PBE0-D3(BJ) on a saddle from the learned potential OrbMol-v2 predicts that the protonolysis reaction RhF6 + (CH3)2NNH2 → Rh(CH3N(CH3)NH)F5 + HF in the gas phase (remark: not checked against measurements; DFT didn't confirm this saddle) has a transition-state electronic energy relative to the separated reactants (quartet path) of -206.4 kJ/mol.